| compound | symmetry | system | method | remark | result |
|---|---|---|---|---|---|
| elementary step WCl6* → WCl5* + Cl* on Si-terminated WSi2(112) (tetragonal phase) at an initial Cl* coverage of 6.4 nm⁻² | - | cell cross-section 1.24 nm^2 | r2SCAN+rVV10//rev-vdW-DF2 | the same calculation in rev-vdW-DF2 missed its lab check on clean surfaces' barriers; the surface itself rearranges; it may split as it lands; a ligand has nearly left the adsorbed molecule; the layer has a lower arrangement that the search missed; the barrier may be too high, as the path starts above the reactants' lowest state; the layer rearranges into a higher form than its reference, and a lower one may exist; may include a further rebuilding of the surface | barrier height from the adsorbed reactant to the transition state 0.25 eV |
| a single Pt adatom on Si(100)-(2×1), with one Cl on each dimer atom | - | - | r2SCAN+rVV10 | - | shortest distance to an Si atom at the transition state of the lowest-barrier hop 2.25 Å; adatom height at the transition state of the easiest hop, relative to the clean surface's outermost atom -1.49 Å; absolute Hirshfeld spin moment of the adatom at the saddle point of the easiest hop 0.00 μ_B |
| 4H-SiC | P63mc | Mg_Si-Mg_Si pair, h and k Si sites, moment 5 μB for q = +1 and 4 μB for q = 0, metastable structure for q = 0 | DFT-HSE06 | the spin is unsure; such values missed their lab check | luminescence band width at 0 K for capture of an electron by the defect with charge +1 0.27 eV |
| the reaction SiH2Cl2* → SiHCl2* + H* on Si-terminated Mo3Si(110) precovered with 3.7 N(CH3)2 per nm² | - | 1.35 nm² cell | harmonic transition-state theory on r2SCAN+rVV10//rev-vdW-DF2 | the same calculation in rev-vdW-DF2 missed its lab check on clean surfaces' barriers; the layer rearranges into a higher form than its reference, and a lower one may exist; the search may have missed a lower arrangement of the layer | lg(k_fwd/s⁻¹) at 200 °C 10.2; lg(k_fwd/s⁻¹) at 300 °C 10.7; lg(k_fwd/s⁻¹) at 400 °C 11.1; common logarithm of the rate constant of the back reaction in s⁻¹ per site, at 300 °C and unit coverages 12.5; log10 of the reactive sticking coefficient at 300 °C, neglecting site blocking by the layer 0.0 |
| bilayer of ZrSSe (Se-Zr-S from the bottom) on GaSe in AbbA AbC stacking | - | stacking order: bottom → top, anions: uppercase, in-plane lattices: strained to match | rev-vdW-DF2 | not checked against measurements; sensitive to the choice of valence shells | stacking energy relative to AbbA BcA 75.34 meV per unit cell; spacing of the atomic planes bounding the van der Waals gap 3.718 Å |
| bare beta-Si3N4 (0001) | - | band of the N-C stretch of CH3 bonded to N (mixed with the N-C stretch of CH2 bonded to C and N; the higher in wavenumber of 2 such; one mode per cell) at the reacting site after the step Hf(NEtMe)4 → Hf(NEtMe)3* + NEtMe*, supercell cross-section 1.5 nm² | rev-vdW-DF2 | such values missed their lab check in r2SCAN+rVV10; the product may have lower forms | vibrational frequency in the harmonic approximation 1006 cm^-1 |
| H/Si0.5Ge0.5(100)-p(2×2) (buckled dimers) at 9.8 H nm⁻², from the clean surface | - | reaction 1/2 H2(g) → H(surface), 1.23 nm^2 surface supercell | r2SCAN+rVV10 | this method missed its lab check on metals; a rebuilt layer, which a real surface needn't reach; one random arrangement of the alloy | cumulative average reaction energy up to this coverage, starting from zero -0.59 eV; interval-averaged reaction energy (coverage from 8.2/nm² to the current coverage) -0.08 eV |
| bromellite (BeO) | - | B_Be-F_O pair, charge -2, atom: B with 1 O at 1.46 Å and 4 Be at 1.90 to 2.02 Å, part of the defect | PBEsol ΔSCF on r2SCAN geometries | such values missed their lab check, which had only other elements | B 1s core-level shift with respect to B_Be in the +1 charge state -7.05 eV |
| cleavage of AlH(CH3)2* into Al(CH3)2* + H* on an Al3Ti(110) slab terminated by Al and pre-covered by 3.6 N(CH3)2 per nm² | - | cell cross-section 1.4 nm^2 | optB88-vdW//rev-vdW-DF2 | the same calculation in rev-vdW-DF2 missed its lab check on clean surfaces' barriers; the layer rearranges into a higher form than its reference, and a lower one may exist; only an estimate, as no saddle converged; it binds differently on the clean surface | ΔEa,app (covered − clean), with gas-phase reference states -0.14 eV |
| NH3-facilitated splitting of the Si–N linkage of Si(NH2)F2-N(SiH3)2 (a molecular model of silicon nitride) by water in aqueous media | - | 3 additional explicit H₂O, etchant at 1 mol L⁻¹, associative reaction path | ωB97M-V/C-PCM//B3LYP-D4 | this method missed its lab check | complexation free energy at 25 °C (reactant complex minus separated reactants) 37.0 kJ/mol; G_rel of the 1st TS (forming Si–O bond, 25 °C, zero at separated reactants) 40.8 kJ/mol; Gibbs energy change from the separated reactants to the first intermediate (adduct) at 25 °C 34.5 kJ/mol; G(INT2, adduct) − G(separated reactants) at 25 °C -12.6 kJ/mol; Gibbs free energy of TS3 (H transfer) relative to the separated reactants at 25 °C -4.2 kJ/mol; Gibbs free energy of the third intermediate (adduct) relative to the separated reactants at 25 °C -14.4 kJ/mol |
| GaAs | - | V_As-H_i pair, net moment 0 μB in the 0 state and 1 μB in the -1 state, metastable atomic configuration in the 0 and -1 states | DFT-HSE06 | one charge is never the lowest (negative U); from an extrapolated curve; such values missed their lab check | Franck–Condon energy EFC in final charge state -1, from the ground-state geometry of initial charge state 0 0.45 eV; electron–phonon coupling strength (Huang–Rhys factor) in charge state -1, from the geometry of charge state 0 36 |
| process that consumes MoF6(g), 2 SiCl4(g) and 7 H2(g) to deposit MoSi2(s) and evolve 8 HCl(g) and 6 HF(g) | - | - | optB88-vdW//rev-vdW-DF2 | this method missed its lab check, putting depositions too far uphill | ΔE_elec of reaction 7.02 eV; ΔrG at 200 °C, pi = 1 bar for every gas 4.27 eV; ΔrG at 300 °C, pi = 1 bar for every gas 3.63 eV; ΔrG at 400 °C, pi = 1 bar for every gas 2.98 eV |
| m-ZrO2 | - | Pd_i center, in the most stable geometry along its diffusion pathway | DFT-r2SCAN | not checked against measurements | lowest eigenvalue of the elastic dipole tensor in charge state +2, with the Fermi level at the VBM (positive for lattice expansion) 6.0 eV; intermediate principal value of the elastic dipole tensor (positive = expansive) for charge state +2, Fermi level at the VBM 15.1 eV; highest elastic dipole principal value for the defect with charge +2, Fermi level at the top of the valence band (expansion positive) 15.6 eV |
| wurtzite AlN | P63mc | Y on Al's site next to Zr on Al's site, charge -1, spin 1, about Cs symmetry, nucleus: Zr with 5 N at 2.10 to 2.79 Å, part of the defect and with the most spin | r2SCAN on HSE06 geometries | hardly checked against measurements for such a metal; sensitive to the k-mesh; the orbital term is left out, and may be large; the isotropic part lacks core polarization; in a test radical the isotropic part was over 25% off the all-electron value | axial hyperfine parameter b of ⁹¹Zr (defined by A∥ = a + 2b) -6.66 MHz |
| RuTi | Pm-3m | vacancy-assisted Hf migration, begun from Hf on an Ru site and an Ru vacancy, lowest pair configuration with Hf relocated to an Ti site | PBEsol on r2SCAN geometries | not checked against measurements; a structure wasn't relaxed in its final electronic state; may not be converged with the cell's size; the host rearranges differently round the pair and the lone vacancy | vacancy–solute binding energy, positive for attraction 0.73 eV |
| otherwise clean Ge(001)-2×1 | - | reaction CH3* → CH2* + H* (decomposition of an adsorbed fragment; the group's H moves to a surface Ge atom that is bonded to its site, and its C atom bonds to a surface Ge atom that is bonded to its site) at neighbouring atoms of two dimers in one row (Ge-CH3 and Ge-H), 2.56 nm² cell | HSE06-D3(BJ)//r2SCAN+rVV10 | not checked against measurements | reaction energy (ΔE_rxn) 0.59 eV |